Computed values

CuPd$_{4}$Sc$_{5}$ (P4/mmm) was studied in r2SCAN, where its energy of formation equals -0.78 eV/atom.